compound	system	functional	remark	result
one calcium atom on free-standing graphene with a six-atom hole (one ring) whose 6 rim atoms each carry one fluorine atom	-	HSE06+rVV10 on r2SCAN+rVV10 geometries	the same calculation in r2SCAN+rVV10 missed its lab check	ΔE_TS for atom permeation, referenced to the gas-phase atom -1.58 eV; energy relative to an adatom on the pristine sheet at the transition state for passing through -0.68 eV
amorphous Ga2O3	O atom (bonded to 3 Ga; 2.88 Å from the defect) at an O vacancy holding two H (charge +2; as one H on metal and a hydroxyl; the missing O was bonded to 3 Ga; nearest metals Ga at 1.8 Å, Ga at 1.8 Å, Ga at 2.3 Å, Ga at 2.9 Å and Ga at 3.3 Å)	LAK on r2SCAN geometries	such values missed their lab check; a learned potential made the glass	oxygen-17 quadrupolar coupling C_Q 5.81 MHz
P diffusion along the Σ11 (113)[1-10] symmetric tilt grain boundary in fcc Rh	-	DFT-PBEsol	the same calculation in r2SCAN missed its lab check	segregation energy from the Rh lattice interior, most stable bulk site as reference (negative = stable segregation) -0.64 eV
a vacancy of O at the head-to-tail 90° domain wall on (011) in polar orthorhombic (Pca21) HfO2	a twin that exchanges b and c, by the operation (a,c,b), charge 0, defect at (0.25, 0.75, 0.25) of the non-polar parent's cell, O site 3-fold in one domain and 4-fold in the other, one defect per 74 Å² of wall	r2SCAN on r2SCAN+rVV10 geometries	not checked against measurements	magnitude of the energy change of the defect from one domain to the other 0.279 eV
hydroxylated wurtzite ZnO(0001), with 5.6 bridging OH per nm²	surface O atom (bonded to H and Zn, and to Al of the adsorbate; 0.6 Å above the adsorbate-free surface's top heavy atom; one of 2 alike) beside intact adsorbed AlCl3, coverage 0.92 per nm²	r2SCAN ΔSCF on r2SCAN+rVV10 geometries	its lab check passed, but had no case like this; the slab has an unscreened polarization field; partly dissociated, with a bond stretched by over 18%; the slab's own field lowers the top's lines by roughly 0.2 eV against the substrate's; at best metastable, as a reacted form is lower; a bond of the surface opens	binding energy E_b of the oxygen 1s level with respect to the vacuum level of the surface without adsorbates (calibrated to one measured line) 535.33 eV; O 1s BE shift from the substrate signal 2.05 eV; O 1s initial-state shift vs. the substrate line 0.58 eV
amorphous gallium zinc oxide (2:1 Ga:Zn) with one O replaced by F	-	DD-PBE0	a learned potential made the glass; not checked against measurements	spread (1σ) of the +1/-1 defect transition level over sites 0.27 eV
amorphous HfO2 on an amorphous In3GaZn2O8 substrate	added F atom (bonded to 2 In at 2.13 to 2.32 Å and 1 Ga at 2.17 Å; 2.8 Å into the amorphous In3GaZn2O8 from the interface) at an O vacancy with added F (charge +1; 2.8 Å into the amorphous In3GaZn2O8 from the interface) in a stack	PBEsol ΔSCF on HSE06 geometries	atoms' shifts narrowly missed their lab check; one small model of the interface	F 1s core level to amorphous In3GaZn2O8 VBM energy separation (calibrated to one measured peak) 683.93 eV
Ta-doped InGaZnO4 (R3m, 4% of Ga sites, 4.9×10²⁰ cm⁻³)	crystal with separate Ga and Zn layers, neutral dopants in a periodic supercell, undoped r2SCAN lattice parameters, without SOC	TASK on r2SCAN geometries	not checked against measurements	electron–dopant scattering potential (rms matrix element × cell volume) for states 0.50 Å⁻¹ apart and 0.80 eV from the band edge 35 eV Å³